Simulation summary

Sc6Au5Sn [Immm] was studied in r²SCAN, where its interband contribution to ε$_{2}$ at 3 eV equals 10 and its interband contribution to ε$_{2}$ at 5 eV equals 8.9.
Within r²SCAN, Sc2Ga3Si2 [C2/m] is found to have an interband contribution to ε$_{2}$ at 0.5 eV of 35, an interband contribution to ε$_{2}$ at 0.75 eV of 40, an interband contribution to ε$_{2}$ at 1 eV of 44, an interband contribution to ε$_{2}$ at 1.25 eV of 42, an interband contribution to ε$_{2}$ at 1.5 eV of 38 and an interband contribution to ε$_{2}$ at 2 eV of 31.